Calculated properties

An O atom (bonded to 1 In, 1 Ga and 1 Zn; 3.51 Å from the defect) at interstitial H (charge -1; as a hydroxyl; nearest metals Zn at 2.5 Å, In at 2.7 Å, Zn at 2.7 Å, Zn at 2.8 Å and In at 3.1 Å) in a-In–Ga–Zn–O with cation ratio In:Ga:Zn = 2:1:3 was studied in HSE06 on r2SCAN geometries (remark: such values missed their lab check; a learned potential made the glass; metals trap two of the electrons, and in HSE06 such forms are almost never as stable as charge +1; includes a lasting rearrangement of the glass), where its C_Q (e²qQ/h) of ¹⁷O equals 5.24 MHz.
ferroelectric orthorhombic (Pca2_1) Hf₀.₅Zr₀.₅O₂(001) sandwiched between RuAl(110) electrodes under short-circuit conditions (8 cation planes thick, ordered alloy, CsCl-type RuAl strained to fit the film, abrupt single-domain model, polarization counted from cubic fluorite, with 1 O removed for each outermost cation at its top interface, polarized toward the top interface, planes counted from the interface that the polarization points away from) was studied in r2SCAN+rVV10 (remark: not checked against measurements), where its LDOS at E_F (cation plane 7) equals 0.035 per eV per cation and its LDOS at E_F (cation plane 8) equals 0.25 per eV per cation.
Within HSE, Os on Ti's site in tetragonal SrTiO3 (I4/mcm) (charge 0, spin 1, about C1 symmetry, nucleus: O with 1 Ti at 1.89 Å, 1 Os at 2.00 Å and 2 Sr at 2.69 to 2.70 Å, 2.0 Å from the atom with the most spin) (remark: some of the distortion may be the host's own) is found to have a ¹⁷O A-tensor eigenvalue of smallest magnitude of 1.91 MHz, an intermediate-magnitude principal value of the ¹⁷O hyperfine tensor of 3.78 MHz, a ¹⁷O HFC principal value A_ii (greatest in magnitude) of -5.48 MHz and a core-polarization contribution to the ¹⁷O isotropic hyperfine coupling constant of 2.13 MHz.
The etch step (*O)3Si(OSi(CH3)3) + H2O(g) → (*O)2Si(OH)(OSi(CH3)3) + *OH (H2O breaking the Si-O back bond) on amorphous SiO₂ surface with OSiMe3 and OH coverages of 2.1 and 2.1 nm⁻², respectively (Si site with initial Si-O bond lengths of 1.59, 1.61, 1.65 and 1.65 Å, cleavage of the 1.65 Å bond, 1.45 nm² surface cell) was studied in HSE06-D3(BJ)//r2SCAN+rVV10 with a CCSD(T) cluster correction (remark: r2SCAN+rVV10 missed its lab check on barriers; one patch of a glass that a learned potential made; one site of one small amorphous model), where its E(TS) − E(adsorbed reactants) equals 1.33 eV, its transition-state energy relative to the separated reactants equals 1.02 eV and its reverse barrier height equals 2.00 eV.
Within r²SCAN, the O–O complex (OP–OP) in zinc-blende indium(III) phosphide (charge 0, C2v symmetry, atom: one of the defect's two O, with 3 In as neighbours) is found to have a single-atom spring constant k_max along the stiffest direction with all other atoms clamped of 8.66 eV/Å², an intermediate principal value of the onsite force-constant tensor Φ_ii (all other atoms clamped) of 7.33 eV/Å² and a smallest eigenvalue of the on-site force-constant matrix with all other atoms held fixed of 1.94 eV/Å².
the reaction TiBr4* → TiBr3* + Br* on Al-terminated γ-TiAl(110) precovered with 8.8 CH3 per nm² (periodic surface cell of 1.37 square nanometres) was studied in r2SCAN+rVV10//rev-vdW-DF2 (remark: the same calculation in rev-vdW-DF2 missed its lab check on clean surfaces' barriers; the surface itself rearranges; counts from the reactant's rearranged layer; the top may be too high, as its layer is in a higher form than the reactant's; the search may have missed a lower arrangement of the layer; may include a further rebuilding of the surface; the layer is metastable; only an estimate, as no saddle converged; the slab's lower magnetic state isn't used), where its TS energy vs. gas-phase reactant equals 0.18 eV.
Within r2SCAN+rVV10, an O vacancy near the interface of SiO₂ deposited on the polar faces of GaN (6.1 Å into the amorphous SiO2 from interface 1, the Ga face, (0001), of GaN against SiO2, total charge 0, reaction: Si-Si + a free H atom → Si• + H-Si, or a bridge of H) (remark: one path at one site in one model; not checked against measurements) is found to have a final-state energy relative to the neutral site and a free H atom of -2.08 eV.
Within HSE06 ΔSCF on r2SCAN+rVV10 geometries, a Cl atom (in BCl; bonded to B) of the adsorbed product of the step O-H* + O-BCl2* → (O)2BCl* + HCl (earlier: BCl3 binds at O-H and loses Cl as HCl) on amorphous InGaZnO₄ surface at a coverage of 6.9 OH per nm² (coverage 0.86 × 10¹⁴ cm⁻²) (remark: not checked against measurements; one small patch, and a learned potential made the glass; the surface is metastable, as it has a lower form; the product may have lower forms) is found to have a Cl 2p3/2 binding energy shift relative to Cl bonded to B in gas-phase BCl₃ of -2.82 eV.
Within r²SCAN, a Ga atom (neighbours O at 1.85, 1.87, 2.03 and 2.08 Å; H at 1.80 Å; nearest metal In at 3.20 Å; 1.8 Å from the defect) at an O vacancy holding one H (charge -1; as H on metal; the missing O was bonded to 2 In and 1 Ga; nearest metals Ga at 1.9 Å, In at 2.2 Å, In at 2.3 Å, In at 3.0 Å and In at 3.6 Å) in a-InGaO (In:Ga = 2:1) (remark: such values missed their lab check; a learned potential made the glass; it may ionize in a larger cell; metals trap two of the electrons, and in HSE06 such forms are almost never as stable as charge +1; includes a lasting rearrangement of the glass) is found to have a C_Q(⁷¹Ga) of -12.8 MHz and an electric-field-gradient (EFG) asymmetry η of 0.79.
the Rh(CH₂CHCH₂)(CO)₂* → Rh(CO)₂* + CH₂CHCH₂* step on a mixed Al/Rh-terminated RhAl(110) slab carrying 4.0 co-adsorbed C₂H₅ per nm² (periodic surface cell of 1.01 square nanometres) was studied in harmonic transition-state theory on rev-vdW-DF2 (remark: this method missed its lab check on clean surfaces' barriers; DFT didn't follow the whole path; may be too fast, as any rise to the separated fragments isn't counted), where its log10 of the reactive sticking probability at 300 °C, assuming no blocking by the layer equals 0.0.
Within r2SCAN+rVV10, the reaction O-H* + InEt3 → O-InEt2* + C2H6 (first ligand exchange) on hydroxylated rutile SnO₂(110) at terminal and bridging OH coverages of 4.7 and 4.7 per nm² (1.29 nm² simulation cell) (remark: charge probably enters the slab's conduction band, so it's sensitive to the k-mesh and method; other bonds change too; sensitive to the slab's thickness) is found to have a ZPE(TS) − ZPE(adsorbed state) of -0.11 eV.
Within r2SCAN+rVV10//rev-vdW-DF2, Si₂Cl₆ adsorbed on silicon-terminated CoSi₂(111) with a precoverage of 3.4 cyclopentadienyl per nm² (periodic surface cell of 1.49 square nanometres) (remark: the same calculation in rev-vdW-DF2 missed its lab check on clean surfaces; the search may have missed a lower arrangement of the layer; the clean surface's cell may differ in width) is found to have a ΔE_ads relative to the clean surface (positive = weaker adsorption) of -0.11 eV.
A surface Hf atom (bonded to 3 O and 4 F, and to O of the adsorbate; 2.1 Å below the adsorbate-free surface's top heavy atom) beside intact adsorbed CF3COOH on fluorinated (1̄11) surface of monoclinic HfO₂ with 18.3 F atoms per nm² (coverage 0.76 × 10¹⁴ cm⁻²) was studied in r2SCAN on r2SCAN+rVV10 geometries (remark: the surface is metastable, as it has a lower form; a bond of the surface opens), where its net Bader charge of the hafnium atom in the ground state equals 2.74 e and its QTAIM charge of Hf in the presence of the core hole, including the hole's charge equals 2.92 e.
HCHO/Rh(111) with 1.9 EtCp nm⁻² preadsorbed (periodic surface cell of 1.57 square nanometres) was studied in r2SCAN+rVV10//rev-vdW-DF2 (remark: the same calculation in rev-vdW-DF2 missed its lab check on clean surfaces; the slab's lower magnetic state isn't used), where its adsorption energy E_ads (negative = bound) equals -1.26 eV.
Within harmonic transition-state theory on r2SCAN+rVV10//rev-vdW-DF2, the reaction AlCl₃* → AlCl₂* + Cl* on Al-terminated Al₃Ta(110) precovered with 8.6 CH₃O per nm² (periodic surface cell of 1.4 square nanometres) (remark: the same calculation in rev-vdW-DF2 missed its lab check on clean surfaces' barriers; the surface itself rearranges; the layer rearranges into a lower form than its reference; it may split as it lands; the saddle has no imaginary mode on a rigid slab; counts from the reactant's rearranged layer; the top may be too high, as its layer is in a higher form than the reactant's; may be too fast, as any rise to the separated fragments isn't counted) is found to have a log₁₀ of the forward rate constant k_f (s⁻¹) at 200 °C of -4.3, a log₁₀ of the forward rate constant k_f (s⁻¹) at 300 °C of -1.8 and a log₁₀ of the forward rate constant k_f (s⁻¹) at 400 °C of 0.0.
Within GGA-PBEsol, magnesium atoms randomly occupying aluminum lattice sites in NiAl (nickel monoaluminide) (Pm3̄m) (c = 11.8/100 per lattice site, or 24% relative to Al sites only) is found to have a minimum Mg–Mg nearest-neighbor distance of 2.82 Å, a smallest separation between any magnesium atom and its nearest aluminum neighbour of 2.83 Å, a smallest separation between any magnesium atom and its nearest nickel neighbour of 2.46 Å, a minimum Al–Al nearest-neighbor distance of 2.83 Å, a smallest separation between any aluminum atom and its nearest nickel neighbour of 2.38 Å and a minimum Ni–Ni nearest-neighbor distance of 2.64 Å.